[AM05] Ru3CoRh2Al6 [Cmmm], Pt substituting for Co (PtCo), 1 in 4: density of states N(E) averaged over approximately EF ± 0.4 eV = 0.480 states/eV per atom
[HSE06] Ti3IrRhIn3 [P-6], neutral Rh-on-In antisite, 24-atom cell: density of states N(E) averaged over approximately EF ± 0.4 eV = 0.415 states/eV per atom
[HSE06] Sr2MgRh4As3 [C222], Au substituting for Rh (site 2 of 3), 1 in 12: density of states N(E) averaged over approximately EF ± 0.4 eV = 0.417 states/eV per atom
[HSE06] PdIn2 [I4/mcm], neutral Pd self-interstitial (Pd_i), 24-atom cell: density of states N(E) averaged over approximately EF ± 0.4 eV = 0.342 states/eV per atom
[PBEsol] Y2PdGa7 [P-4m2], neutral Ga on the Y site (GaY), 30-atom cell: density of states N(E) averaged over approximately EF ± 0.4 eV = 0.305 states/eV per atom
[r2SCAN] LaRh2NiGa4 [R-3m], neutral La vacancy, 32-atom cell: density of states N(E) averaged over approximately EF ± 0.4 eV = 0.443 states/eV per atom
[HSE06] Zr6NbMoC8 [C2/m], neutral vacancy on the C sublattice (VC) (site 2 of 4), 48-atom cell: density of states N(E) averaged over approximately EF ± 0.4 eV = 0.185 states/eV per atom
[optPBE-vdW] PdCu2Au4 [P4/mmm]: density of states N(E) averaged over approximately EF ± 0.4 eV = 0.286 states/eV per atom